AuCuBi2O2S2 (space group P-4m2) (fixed AgCuBi2O2S2 cell) was studied in HSE06+D3(BJ), where its onset of strong absorption (10 per μm) equals 2.163 eV, its reflectance at 589 nm equals 34.67 %, its refractive index at 589 nm equals 3.831, its extinction coefficient at 589 nm equals 0.341, its refractive index at 193 nm equals 2.540 and its extinction coefficient at 193 nm equals 2.130. Within DFT-LDA, C3H3BrN2O3 (space group P21/m) (remark: doubtful) is found to have a hole mass (harmonic mean over directions) of 2.480 m_e. Within DFT (PBEsol), K2BaIrO4 (space group I-4m2) (+1% biaxial strain in the (001) plane) is found to have a largest spin moment on one atom of 1.109 μB and a mean in-plane stress, positive in tension of 1.787 GPa. Within r2SCAN meta-GGA, TaMn2Ga (space group P4/mmm) (+1.2% biaxial strain parallel to (001)) (remark: doubtful: it relaxed to a cell whose proportions differ from the given one's by over 8%) is found to have a density of states within about 0.2 eV of the Fermi level of 0.706 states/eV per atom, a mean Fermi velocity of 2.794 10⁵ m/s, a spin polarisation near the Fermi level of 39.14 %, a largest spin moment on one atom of 2.623 μB, an energy relative to the unstrained cell of -0.633 meV/atom and a mean in-plane stress, positive in tension of -1.677 GPa. Ta2MoS4Se2 (space group P-6m2) (-1.5% biaxial strain parallel to (0001)) was studied in r2SCAN+rVV10, where its density of states within about 0.2 eV of the Fermi level equals 0.554 states/eV per atom, its energy relative to the unstrained cell equals 7.706 meV/atom and its mean in-plane stress, positive in tension equals -3.922 GPa. TaNb (space group P4/mmm) was studied in MS1, where its volume equals 17.7 Å³ per atom. Within evGW0@r2SCAN, Sr3ZrTi2O9 (space group P-3m1) is found to have a calculated smallest direct gap of 4.557 eV. Within r2SCAN meta-GGA, In2Al6Sb5As3 (space group P3m1) (-1.5% biaxial strain in the (0001) plane) is found to have a lattice constant a of 4.232 Å, a lattice constant c of 28.55 Å, a density of 4.593 g/cm³, a mean distance to the nearest neighbour of 2.579 Å, a shortest distance from As to its first shell of neighbours of 2.457 Å and a longest distance from As to its first shell of neighbours of 2.657 Å. β-acetonitrile (C2H3N) (space group Cmc21) (at 1 GPa) was studied in PBEsol+D3, where its hole mass (harmonic mean over directions) equals 1.807 m_e. ZrCo2Sb2 (space group P-3m1) (at 6 GPa) was studied in vdW-DF3-opt2, where its density of states within about 0.2 eV of the Fermi level equals 0.749 states/eV per atom. Tl2Cu2STe (space group Amm2) was studied in HSE06 hybrid DFT, where its volume equals 29.5 Å³ per atom. Within DFT (PBEsol), Pb3SnSe2Te2 (space group P4/mmm) ([110] axis strained uniaxially by -1.5%) is found to have a volume of 30.0 Å³ per atom. Within DFT (PBEsol), rocksalt cadmium telluride (-0.75% biaxial strain parallel to (111)) is found to have a density of states within about 0.2 eV of the Fermi level of 0.461 states/eV per atom, a mean Fermi velocity of 6.012 10⁵ m/s, an energy relative to the unstrained cell of 0.719 meV/atom and a mean in-plane stress, positive in tension of -0.530 GPa. Cd3Hg2STe4 (space group R3m) was studied in HSE06 hybrid DFT, where its calculated smallest direct gap equals 0.688 eV. Within PBEsol+DMFT, Ca3PdGa3Ge2 (space group P-62m) (+1% biaxial strain in the (0001) plane) is found to have a largest lasting moment of a d shell in the paramagnet of 0.010 μB, a largest instantaneous moment of a d shell of 0.690 μB and a mass enhancement of the quasiparticles of 1.002. Within r2SCAN+rVV10, YCoIr4 (space group Cmmm) (at 2.5 GPa) is found to have a density of states within about 0.2 eV of the Fermi level of 1.236 states/eV per atom. Within HSE06 hybrid DFT, ZnGaNO (space group Pca21) ([100] axis strained uniaxially by -3%) is found to have a calculated band gap of 2.62 eV. Hg2Zn4SeTe5 (space group P3m1) was studied in vdW-DF-C09, where its formation energy equals -0.24 eV per atom. Within HSE06 hybrid DFT, W7O6F30 (space group R-3) is found to have a calculated smallest direct gap of 4.617 eV. Within PBEsol+SOC, TiMn2B4 (space group Immm) is found to have a density of states within about 0.2 eV of the Fermi level of 0.390 states/eV per atom, a largest spin moment on one atom of 2.032 μB and a largest orbital moment on one atom, in size of 0.018 μB. Cr8Co (space group I4/mmm) ([100] axis strained uniaxially by +2.4%) was studied in SevenNet-l3i5 (machine-learned potential), where its volume equals 11.6 Å³ per atom. Within HSE06 hybrid DFT, CoNiGa2 (space group P4mm) (remark: doubtful: the cells may be in different spin or electronic states, so their differences needn't come from the stated change) is found to have a density of states within about 0.4 eV of the Fermi level of 0.259 states/eV per atom. magnesium metastannate (MgSnO3) (space group P4mm) was studied in PBE0, where its calculated smallest direct gap equals 3.642 eV. Pd8CuNiIn6 (space group I4/mmm) was studied in r2SCAN meta-GGA, where its density equals 10.56 g/cm³, its mean distance to the nearest neighbour equals 2.748 Å, its lattice constant a equals 4.570 Å, its lattice constant c equals 25.04 Å and its mean distance from the Ni site to its 14 nearest neighbours equals 2.859 Å.